DFT results

r²SCAN gives intermetallic Sr₆Ag₅In (space group Immm) a bandwidth of hyperbolic dispersion of 0.00 eV and a ⟨ε_2^inter⟩ (800–2500 nm) of 23.